- CaY2Ag6 in P6/mmm, (10-10) surface, 21.0 Å film: optPBE-vdW electronic DOS in a window of about ±0.2 eV centered on the Fermi energy 0.692 states/eV per atom
- BaCu2Si in Pmmn, (100) facet, t_film = 4.2 Å: PBEsol electronic DOS in a window of about ±0.2 eV centered on the Fermi energy 0.696 states/eV per atom
- Ta2CN in P3m1: PBEsol electronic DOS in a window of about ±0.2 eV centered on the Fermi energy 0.604 states/eV per atom, ⟨v_F⟩ 3.634 10⁵ m/s
- Mg4Co in C2/c, (001) surface, 7.8 Å film: PBEsol electronic DOS in a window of about ±0.2 eV centered on the Fermi energy 0.604 states/eV per atom, near-E_F spin polarization -6.33 %, largest local spin magnetic moment μ_spin 0.977 Bohr magnetons
- BaMg5Pt2 in Immm: HISS electronic DOS in a window of about ±0.2 eV centered on the Fermi energy 0.452 states/eV per atom
- Hf3ZrBi2As2 in P3m1, (11-20) surface, 7.8 Å film: r2SCAN electronic DOS in a window of about ±0.2 eV centered on the Fermi energy 0.655 states/eV per atom
- Ag6Al in R-3: r2SCAN electronic DOS in a window of about ±0.2 eV centered on the Fermi energy 0.291 states/eV per atom
- Y2Cu2O5 in C2/m: r2SCAN+D3(BJ) electronic DOS in a window of about ±0.2 eV centered on the Fermi energy 0.281 states/eV per atom
- CaAg3Ga3 in P21/m, (001) surface, 8.9 Å film: HSE06 electronic DOS in a window of about ±0.2 eV centered on the Fermi energy 0.337 states/eV per atom
- Sc2Hf3N4 in P-3m1, (10-10) facet, t_film = 5.5 Å: HSE06 electronic DOS in a window of about ±0.2 eV centered on the Fermi energy 0.374 states/eV per atom
- UIr2Ge2 in P4/nmm, (100) facet, t_film = 6.2 Å: HSE06 (remark: not the ground state) electronic DOS in a window of about ±0.2 eV centered on the Fermi energy 0.301 states/eV per atom, near-E_F spin polarization -1.24 %
- Ir4Zn5, (110)-oriented slab, roughly 11 Å in thickness, corresponding to a {100} face of the cubic parent: HSE06 electronic DOS in a window of about ±0.2 eV centered on the Fermi energy 0.523 states/eV per atom